DFT results

Bi2Na3O6 in P2/c | r²SCAN | density: 6.03 g/cm3 | decomposition energy (negative if stable): 51 meV per atom | atomization energy per atom: 3.62 eV per atom
betaII-trilithium vanadate, (110) surface | r²SCAN | specific surface energy: 0.54 J m⁻²
Ca3Dy2KRu6Si6 in P4mm | r²SCAN | mean atomic volume: 21.8 A^3/atom
La6O10 in C2/m, (401) surface | r²SCAN | specific surface energy: 0.69 J m⁻²
WO2F2 (tungsten dioxydifluoride) in R3c | r2SCAN+rVV10 | density: 6.16 g/cm3 | decomposition energy (negative if stable): 35 meV per atom | atomization energy per atom: 5.78 eV per atom
CuNi2SnTe2 in P63/mmc | r²SCAN | formation enthalpy: -0.11 eV per atom
CaO6PrSbSr in P-1 | r²SCAN | bulk elastic modulus: 135 GPa
GaPd2Y in P6_3/mmc | GGA-PBEsol | density: 8.49 g/cm3 | electronic density of states at the Fermi level N(E_F): 0.54 per eV per atom
Al4As10Cs3Ga9 in Pm-3 | r2SCAN+rVV10 | formation enthalpy: -0.43 eV per atom
Ca4InLi2O8Tl in I4mm, gap: HSE06, wavelength: 589, thickness: 500 | r2SCAN+rVV10 with independent particles and HSE06's gap | difference in optical absorption threshold between polarizations: 0.33 eV | absorption coefficient at 589 nm: 2.22 per μm | photovoltaic efficiency limit for an absorber thickness of 500 nm: 17.5 % | high-frequency dielectric constant ε_∞ in the independent-particle approximation: 4.45
O2SnSr in Pmmn | HSE06+D3 | calculated E_gap: 1.78 eV
CuLa8Ni3O16 in C2/m | r2SCAN+U | formation enthalpy: -3.01 eV per atom
Co8Se18Ti in R-3m | r2SCAN+rVV10 | net spin moment: 0.00 Bohr magnetons per atom
Ca3GaO in Pm-3m, (210) surface | GGA-PBEsol | work function Φ: 2.78 eV
In7Ir8K15O30 in P-1 | an optimally tuned hybrid (PBE-based) | tuned percentage of short-range HF exchange: 20.1 % | second central moment of the Wannier function used in the tuning procedure: 3.74 Å²
Zr3Ru2OsB3 in Amm2 | r²SCAN | formation enthalpy: -0.74 eV per atom
Ge2Ru4Th in P4_2/mnm | r²SCAN | net spin moment: 0.00 Bohr magnetons per atom
normal spinel magnesium orthostannate in Fd-3m, gap: HSE06, wavelength: 589, thickness: 500 | r2SCAN with independent particles and HSE06's gap | difference in optical absorption threshold between polarizations: 0.00 eV | absorption coefficient at 589 nm: 0.00 per μm | photovoltaic efficiency limit for an absorber thickness of 500 nm: 0.2 % | high-frequency dielectric constant ε_∞ in the independent-particle approximation: 3.31 | Abbe no.: 28.4
BaCuIr3Sc4 in P4/nmm, (001) surface | r²SCAN | work function Φ: 2.22 eV
Si2TcY in Cmcm, (131) surface | r²SCAN | work function Φ: 4.27 eV
Cd2Cr3IrS8 in R-3m | r²SCAN | calculated E_gap: 1.56 eV
Al2LuO6Y in Pmn2_1 | r²SCAN | formation enthalpy: -3.63 eV per atom
GeNa2Se3 in Cmc2_1 | r2SCAN+rVV10 | minimum interband spacing to the next-higher band over near-edge electron states: 0.08 eV | effective electron mass m_n* in the direction of lowest mass: 0.67 m_0 | effective electron mass m_n* in the direction of largest mass: 0.91 m_0 | energy of the lowest opposite-spin conduction state above the conduction band minimum: 0.00 eV | vertical energy gap from the conduction band edge to the next band up: 0.38 eV | minimum VB1–VB2 splitting over states near the VBM: 0.00 eV
S16Ta9 in P-3m1 | r2SCAN+rVV10 | formation enthalpy: -1.25 eV per atom
Ag5Cd4CuIn10Li4S24 in P-4, neutral vacancy on the Cu sublattice | r2SCAN+rVV10 | ΔM_tot per vacancy: 0.00 μ_B
AcNaS2 in R-3m | r2SCAN+rVV10 | bulk elastic modulus: 39 GPa
HgPtTe36Zn34 in Pmm2 | r²SCAN | density: 5.80 g/cm3 | decomposition energy (negative if stable): 24 meV per atom | atomization energy per atom: 2.45 eV per atom | electronic density of states at the Fermi level N(E_F): 0.06 per eV per atom
Bi4Pb3Pd3 in I422, (001) surface, slab: large | r²SCAN | CO adsorption energy (r2SCAN): -1.42 eV
O9Pr4Sr3 in P-3m1 | r2SCANh (remark: 4f levels left out) | calculated E_gap: 4.96 eV
Co2Dy2Sn in Immm | r²SCAN | bulk elastic modulus: 86 GPa
GaMg2Pt in Fm-3m, (111) surface | r²SCAN | specific surface energy: 0.72 J m⁻²
BiS2Y4 in Cmcm | r2SCAN+rVV10 | bulk elastic modulus: 81 GPa